Computed values

Q: What does r2SCAN meta-GGA give for the bcc Mo(110) / CsCl-type NiAl(110) junction (listed from the bottom up, matched at 6:4 surface cells, strained by up to 2.5%, each crystal's close-packed rows turned from the last one's by 16°) (remark: this method missed its lab check; an idealized interface)?
A: The work of adhesion (between the lower Mo and the upper NiAl) is 3.70 J/m².

Q: What does GGA-PBEsol give for the hcp Ru(0001) / D022 Al3Ta(112) junction (from bottom to top, interface supercell of 13:3 surface cells, strain no more than 2%, close-packed rows 21° off those of the crystal before) (remark: the same calculation in r2SCAN missed its lab check; an idealized interface)?
A: The work of adhesion (between the lower Ru and the upper Al3Ta) is 4.35 J/m².

Q: What does RPBE give for the fcc Cu(001) / Ni-terminated CsCl-type NiAl(001) junction (from bottom to top, interface supercell of 5:4 surface cells, strain no more than 0.7%, close-packed rows 27° off those of the crystal before) (remark: the same calculation in r2SCAN missed its lab check; an idealized interface)?
A: The work of adhesion (between the lower Cu and the upper NiAl) is 2.15 J/m².

Q: What does GGA-PBEsol give for the coincidence interface of Si-terminated CoSi2(111) with Al-terminated α-Al2O3(0001) (7:4 supercell match, relative rotation 19.1°, with the strain (4.5% and 4.5%) applied to Al2O3) (remark: the same calculation in r2SCAN missed its lab check; an idealized interface; the partner is strained, as a thick film wouldn't be)?
A: The work of adhesion is 0.73 J/m².

Task: estimate the r2SCAN meta-GGA result for the bcc Mo(001) / fcc Ir(001) junction (listed from the bottom up, matched at 10:13 surface cells, strained by up to 0.8%, each crystal's close-packed rows turned from the last one's by 15°) (remark: this method missed its lab check; an idealized interface; it has moments that may be an artifact).
Answer: work of adhesion (between the lower Mo and the upper Ir) 5.17 J/m²

Task: estimate the GGA-PBEsol result for the fcc Ir(111) / C40 TaSi2(0001) junction (listed from the bottom up, matched at 3:1 surface cells, strained by up to 0.7%, close-packed rows parallel) (remark: the same calculation in r2SCAN missed its lab check; an idealized interface).
Answer: work of adhesion (between the lower Ir and the upper TaSi2) 5.57 J/m²

Q: What does GGA-PBEsol give for the hcp Ru(0001) / Ir2Si-terminated MnP-type IrSi(101) junction (ordered bottom → top, 12:3 lateral supercell, strained ≤2.1%, close-packed directions in parallel) (remark: the same calculation in r2SCAN missed its lab check; an idealized interface)?
A: The work of adhesion (between the lower Ru and the upper IrSi) is 4.15 J/m².

Task: estimate the r2SCAN meta-GGA result for the bcc Ta(110) / Al-terminated θ-CuAl2(110) junction (from bottom to top, interface supercell of 10:4 surface cells, strain no more than 1.4%, close-packed rows 3° off those of the crystal before) (remark: this method missed its lab check; an idealized interface; a lower structure may exist).
Answer: work of adhesion (between the lower Ta and the upper CuAl2) 3.17 J/m²

Q: What does r2SCAN meta-GGA give for the fcc Ir(111) / 1 atomic plane of hcp Ti(0001) / fcc Ir(111) junction (bottom-to-top order, 16:13:16 commensurate interface supercell (surface cells per layer), max. strain 1.8%, layer-to-layer twist of close-packed rows 14°, then 14°, top electrode twinned with respect to the bottom one) (remark: this method missed its lab check; an idealized interface; a layer is distorted or partly rebuilt)?
A: The work of adhesion (between the Ti and the upper Ir) is 5.97 J/m².

Task: estimate the r2SCAN meta-GGA result for the fcc Cu(111) / 1 atomic plane of rock-salt TiN(001) / fcc Cu(111) junction (stacking sequence from the bottom, 5:3:5 surface-cell match, coherency strain at most 2.3%, relative azimuthal rotation of close-packed rows between neighbours 14° then 14°, untwinned leads of identical orientation) (remark: this method missed its lab check; an idealized interface).
Answer: work of adhesion (between the TiN and the upper Cu) 1.67 J/m²

Q: What does RPBE give for the fcc Ir(111) / 4 atomic planes of rock-salt ZrN(001) / fcc Ir(111) junction (listed from the bottom up, matched at 5:3:5 surface cells, strained by up to 1.8%, each crystal's close-packed rows turned from the last one's by 14° then 14°, the two leads aligned) (remark: the same calculation in r2SCAN missed its lab check; an idealized interface)?
A: The work of adhesion (between the ZrN and the upper Ir) is 2.20 J/m².

Q: What does RPBE give for the Al-terminated θ-CuAl2(110) / 7 atomic planes of N-terminated rock-salt TaN(111) / Al-terminated θ-CuAl2(110) junction (layers given from bottom to top, coincidence supercell of 3:7:3 surface cells, strain ≤ 2.1%, close-packed directions rotated by 17° then 17° from one crystal to the next) (remark: the same calculation in r2SCAN missed its lab check; an idealized interface)?
A: The work of adhesion (between the TaN and the upper CuAl2) is 0.43 J/m².